Simulation summary

Compound & System & Theory & Remark & Result \\
\hline
P-4m2 AlInAs2(100) [zincblende (110)] on Fd-3m Bi2Sn2O7(110) & - & r2SCAN+rVV10 with HSE06 band edges & - & valence-band offset (film minus the substrate) 1.62 eV \\
Im-3m Nb (110) deposited on P2_1/c LaTaO4 (100) & - & r2SCAN+rVV10 & this method failed a lab check: work of separation & interface separation energy 1.51 J/m² \\
Sr0.5Ca0.5HfO3/LaSc0.5In0.5O3 heterostructure, pseudomorphic on Sr0.5Ca0.5HfO3(001) & - & a dielectric-dependent hybrid+SOC & - & valence-band offset (first layer minus the second layer) -0.578 eV; calculated band gap of the first layer 6.492 eV; calculated band gap of the second layer 6.474 eV \\
YIn3 on a β-Ga2O3 (100) substrate & - & r²SCAN & - & interfacial energy σ -2.74 J/m² \\
Fm-3m PrH2 (110) deposited on P4_2/ncm AuI (001) & - & r2SCAN+rVV10 & - & smallest cross-interface atomic separation 2.92 Å; interfacial dipole -3.19 eV \\
R3m MoS2 (0001) deposited on I4/mmm Sr3Ti2O7 (001) & - & r2SCAN+rVV10 & - & interface separation energy 0.44 J/m²; smallest cross-interface atomic separation 3.21 Å; interfacial dipole 0.83 eV \\
I4_1/amd Mo2N (001) deposited on Fddd Ag2SeO4 (001) & - & r2SCAN+rVV10 & - & smallest cross-interface atomic separation 1.76 Å; interfacial dipole -1.94 eV \\
B substituting for Ge or Si at the CoSi2(001)/Si0.5Ge0.5(001) interface & 1.62×10¹⁴ cm⁻² & HSE & another sort of site lies lower; the Fermi level reaches a band edge; an idealized interface; the same calculation in r2SCAN failed its lab check & electron barrier height 0.94 eV; ΦBp -0.01 eV \\